Computed values

At the r²SCAN+rVV10 level, rhombohedral Zn$_5$TeS$_4$(11$\bar{2}$0) (R3m, no. 160) shows a surface energy per unit area of 0.48 J/m2.

According to r²SCAN+rVV10, orthorhombic ZrRuP (Pnma, no. 62) has an elongation ratio of the Wulff shape of 1.04, a particle flatness (Wulff model) of 1.01, a proportion of the equilibrium particle surface occupied by the dominant facet type of 23 %, a mean surface energy of the equilibrium morphology of 2.324 J/m2, a 5 nm particle formation energy of -0.960 eV per atom and a sphericity of the Wulff shape of 0.96.

At the HSE level, CuGa5Te8 (P-42m) shows a theoretical lowest direct bandgap of 1.00 eV.

At the r²SCAN level, hexagonal TiVGaN (P6$_3$mc, no. 186) shows an E$_{form}$ of -1.10 eV per atom.

According to r²SCAN, tetragonal Ti$_8$MnCu$_3$ (P4/mmm, no. 123) (remark: the magnetic order is undecided) has a magnetic moment per atom of 0.25 μ_B/atom.

At the r²SCAN level, rhombohedral Ti$_8$C$_3$N$_2$(0001) (R$\bar{3}$m, no. 166) shows a surface energy per unit area of 2.47 J/m2.

At the r²SCAN level, SrY4O6 (Cmcm) shows a K$_0$ of 135 GPa.

At the r²SCAN+U level, Sr16Ni15CoO48 (Cm) shows a K$_0$ of 96 GPa.

At the r²SCAN level, tetragonal Sc$_3$CoIn$_2$ (P4/mmm, no. 123) shows an E$_{form}$ of -0.50 eV per atom.

At the PET-MAD scaled to r²SCAN, in a cluster expansion on structures that the potential relaxed and DFT didn't level, CdGeP$_2$ chalcopyrite (pair: Cd Ge) shows a disordering temperature T$_{dis}$ (DFT-scaled MLIP-CE) of 2840 K, a complete disordering temperature (MLIP-based cluster expansion, scaled to DFT) of 2890 K, a degree of antisite disorder at T = 1000 K from an ML-potential cluster expansion rescaled to DFT of 0.0 % and an E$_{ord}$ (MLIP-CE, scaled to DFT) of 118 meV per atom.

According to r²SCAN, tetragonal ThFe$_2$Si$_2$(103) (I4/mmm, no. 139) has an E$_{vac}$ − E$_F$ of 3.85 eV.

At the r²SCAN+rVV10 level, the point defect Ag$_{\mathrm{i}}$ in tetragonal HgCd$_3$Te$_4$ (I$\bar{4}$2m, no. 121) shows a V(host + one Ag atom) − V(host) of 18.8 Å³ and a M$_{tot}$(host cell + one Ag atom) − M$_{tot}$(host cell) of 0.00 μ_B.

According to r²SCAN, interstitial Ni in YHf3N4 (P63/mmc) has a Ni binding energy (one added atom) of -5.35 eV, a V(host + one Ni atom) − V(host) of 16.5 Å³ and a M$_{tot}$(host cell + one Ni atom) − M$_{tot}$(host cell) of 0.00 μ_B.

At the r²SCAN level, the (11-20) surface of SrZnOS (P63mc) shows a surface energy per unit area of 0.71 J/m2.

According to HSE, monoclinic Zn$_2$Sn$_2$SbP$_3$ (C2, no. 5) has a theoretical lowest direct bandgap of 1.05 eV and a theoretical E$_{gap}$ with SO coupling of 0.99 eV.

At the r²SCAN level, monoclinic TiNb$_2$C$_3$ (C2/m, no. 12) shows a K$_0$ of 296 GPa.

At the r²SCAN+rVV10 level, the point defect V$_{\mathrm{Te}}$ (q = 0) in orthorhombic Y$_3$GaTe$_2$ (Immm, no. 71) (tellurium-rich environment) shows an energy of formation of 4.35 eV.

At the r²SCAN level, orthorhombic ZnPt$_3$O$_6$ (Cmmm, no. 65) shows a shear modulus G of 68 GPa and an elastic modulus (E) of 186 GPa.

At the HSE level, monoclinic Sm$_2$HgO$_4$ (C2/m, no. 12) shows a cell volume per atom of 15.9 A^3/atom.

According to r²SCAN+rVV10, monoclinic Na$_3$InS$_3$ (C2/c, no. 15) has an E$_{form}$ of -1.18 eV per atom.

According to r²SCAN, Nb$_4$AlC$_3$ MAX phase has a density of 6.95 g/cm^3, a formation energy ΔE$_{cp}$ relative to the most competing phases of 12 meV per atom, an E$_{coh}$ of 7.17 eV per atom and a DOS(E$_F$) of 0.28 per eV per atom. In experiments on Nb4AlC3 (P63/mmc), the density is 7 g/cm³ (413 MAX phase).

At the r²SCAN level, hexagonal HoNbB$_4$ (P6/mmm, no. 191) shows a shear modulus G of 226 GPa and an elastic modulus (E) of 512 GPa.

According to r²SCAN+rVV10, Si3C (P-4m2) has a K$_0$ of 133 GPa.

According to r²SCAN, rhombohedral Ca$_2$FeNi$_{16}$ (R3m, no. 160) has a cell volume per atom of 12.4 A^3/atom.